With rev-vdW-DF2, we obtain for SiBr3CH3* → SiBr2CH3* + Br* on Si-terminated TiSi(210) (b < c < a) a r(Si···Br) of the scissile bond in the transition structure of 2.32 Å, a modulus of the imaginary harmonic frequency of the transition structure on a rigid slab of 35 cm-1, a Bader charge on the adsorbate in the transition state (net) of -0.15 e and a ZPE difference between transition state and initial state of -0.01 eV. With RPBE on rescaled r²SCAN geometries, we obtain for an extra H atom in amorphous Ti37Al27C36 (in one cell, at the highest saddle of the easiest endless path, with nearby atoms Al 1.66, Ti 1.83, C 2.14 Å away, without zero-point energy) (remark: not checked against measurements; for H in metallic glasses such barriers are mostly above the measured ones; a learned potential made the glass) a per-atom permeation barrier relative to gaseous H2 of 0.77 eV and an activation energy for diffusion of 1.05 eV. With RPBE on rescaled rev-vdW-DF2 geometries, we obtain for stepped Ir(211) with one Ir atom at a depth of 4.6 Å replaced by Ti (remark: the same calculation in rev-vdW-DF2 missed its lab check on pure metals) a ΔE_sub (Ti from Ti(s), Ir to Ir(s)) of -2.42 eV. Calculations on monoclinic (P21/c) Hf0.5Zr0.5O2 with Ca on 9.38% of the cation sites and compensating vacancies on 4.69% of the O sites (stress-free, one quasi-random Zr15Hf14Ca3O61 cell) with DFT-PBEsol (remark: not checked against measurements) yield an average high-frequency dielectric constant ε∞ of 4.90. With PW6B95-D3(BJ)//ωB97X-D3(BJ), we obtain for the reactant complex of the gas-phase abstraction Ru(cymene)(tmm) + H → Ru(cyclo[C(C(CH3)2)CHCHC(CH3)CHCH])(tmm) + H2 (doublet; cymene: p-cymene, tmm: trimethylenemethane) (remark: not checked against measurements) a relative enthalpy at 298 K (vs. separated reactants) of 0.4 kJ mol⁻¹. With DFT-PBEsol, we obtain for vacancy-compensated Ga-doped Pca2₁ Hf0.75Zr0.25O2, Ga on 6.25% of cation sites and vacancies on 1.56% of O sites (zero external stress, one Hf23Zr7Ga2O63 SQS supercell, one domain, index 1 for the long axis and 3 for the polar axis, pointing along P relative to fluorite) (remark: not checked against measurements) a second-order elastic constant C44 of 74 GPa, a second-order elastic constant C55 of 68 GPa and a second-order elastic constant C66 of 106 GPa. With transition-state theory on r²SCAN+rVV10, we obtain for tetrakis(dimethylamido)hafnium adsorbed on a full inhibitor layer of butylphosphonic acid (bound by BuPO3H2 → PC4H10O3* + H*; 3.8 per nm²), less one molecule per cell, on clean (001) surface of C54-type TiSi2 (1.57 nm² supercell) (remark: not checked against measurements; the slab has a lower form; with estimated vibrations) an activation energy for molecular desorption from the Arrhenius equation at 250 °C of 0.69 eV, a log10(A_des / s⁻¹) for molecular desorption at 250 °C of 19.1, a base-10 logarithm of the rate constant for desorption of the intact molecule in s⁻¹ at 150 °C of 10.9 and a base-10 logarithm of the rate constant for desorption of the intact molecule in s⁻¹ at 250 °C of 12.5. Calculations on SiH3F adsorbed on Si-terminated PtSi(011) (axes b < a < c) with rev-vdW-DF2 (remark: this method missed its lab check on binding energies) yield a ΔG_ads (harmonic approximation, 200 °C, 10 Pa) of 0.79 eV, a ΔG_ads (harmonic approximation, 300 °C, 10 Pa) of 0.99 eV and a ΔG_ads (harmonic approximation, 400 °C, 10 Pa) of 1.19 eV. Calculations on a free-standing (110) slab of monoclinic (P21/c) HfO2 with 8 cation layers (each face with 1 extra O in peroxide form per 38 Å² surface cell) with r²SCAN on r²SCAN+rVV10 geometries (remark: not checked against measurements) yield a specific surface energy (mean of both faces, relative to the crystal and free O2 at 0 K) of 1.74 J/m^2, an energy measured from the monoclinic (P21/c) bulk and a reservoir of free O2 at 0 K of 514.0 meV per cation, an adsorption energy per O atom as peroxide, relative to the bare film and O2 (negative if favorable) of 0.182 eV and a magnitude of the vacuum potential step across the slab of 0.00 eV. Calculations on gaseous SbHCl2⁺ (doublet, rearranged, cation of: dichlorohydridoantimony) with ωB97X-D3(BJ) yield a lowest integrated spin density on a single Cl atom (Hirshfeld partitioning) of 0.03 and a most positive spin population of an individual chlorine atom from Hirshfeld analysis of 0.10. Calculations on CF3CO adsorbed on the Rh(111) surface precovered with 4.0 × 10^14 I atoms/cm² (surface cell area 1.01 nm²) with RPBE//rev-vdW-DF2 (remark: the same calculation in rev-vdW-DF2 missed its lab check on clean surfaces) yield a formation energy with H2O(g), CH4(g), HF(g) and H2(g) as reference species of 5.38 eV and an adsorption energy relative to that on the clean surface (positive = destabilized) of 0.28 eV. Calculations on CH3CH(CH2)CH3 adlayer on Al-terminated RuAl(100) (surface cell area 1.07 nm²) with RPBE//rev-vdW-DF2 (remark: not checked against measurements; a forced packing, past saturation) yield an E_form per adsorbate (mean, 6.5 nm⁻², reference states CH4(g), H2(g)) of 4.87 eV and an E_form per adsorbate (mean, 8.4 nm⁻², reference states CH4(g), H2(g)) of 7.15 eV.